Simulation summary

| Crystal | Symmetry | System | Functional | Remark | Result |
|---|---|---|---|---|---|
| O2 Si1 | P4$_{1}$2$_{1}$2, No. 92 | low-cristobalite structure, sheared along [100] on the (011) plane, other five stress components relaxed | r²SCAN | not checked against measurements; in r2SCAN an instability sets in before the peak | γ$_{eng}$ at τ$_{peak}$ 50.7 % |
| Si | Fd$\bar{3}$m, No. 227 | periodically ordered alloy containing 1 Te_Si per 16 Si lattice sites, cell formula Si$_{15}$Te, SG R3m, charge 0, shear plane (111), shear direction [11$\bar{2}$], other σ$_{ij}$ = 0 | r²SCAN | not checked against measurements; another distortion may set in much earlier; the structure may change to another form before the highest stress; the cell distorts with no load, and only one orientation of that was followed; a metastable form, as the cell has a lower one with no load; earlier instabilities weren't tested | γ$_{eng}$ at τ$_{peak}$ 42 %; relative change in ideal shear strength τ$_{max}$ vs. the pure host -19.3 % |
| Pt2 Si1 | I4/mmm, No. 139 | sheared along [100] on (011), cell otherwise free to relax | RPBE | not checked against measurements; the crystal gives way abruptly | γ$_{eng}$ at τ$_{peak}$ 7.9 % |
| TiAl | P4/mmm | L10 structure, in shear on (111) along [11-2], other stresses relaxed | r²SCAN | not checked against measurements; run without spin, though a magnetic state lies lower at the highest stress; in r2SCAN an instability sets in before the peak | γ$_{eng}$ at τ$_{peak}$ 21 % |
| Ru | Fm$\bar{3}$m, No. 225 | sheared along [110] on (001), cell otherwise free to relax | RPBE | not checked against measurements; in r2SCAN an instability sets in before the peak | γ$_{eng}$ at τ$_{peak}$ 21 % |
| Mo5 Si3 | I4/mcm, No. 140 | W$_{5}$Si$_{3}$-type crystal, [001] shear loading on (010), cell otherwise free to relax | RPBE | not checked against measurements | γ$_{eng}$ at τ$_{peak}$ 24.5 % |
| CoFe | Pm-3m | in shear on (110) along [001], other stresses relaxed | r²SCAN | not checked against measurements; in PBEsol an instability sets in before the peak | γ$_{eng}$ at τ$_{peak}$ 24.5 % |
| O2 Sn1 | P4$_{2}$/mnm, No. 136 | rutile-type, (001)[010] shear, all other stress components relaxed | RPBE | not checked against measurements | γ$_{eng}$ at τ$_{peak}$ 36.8 % |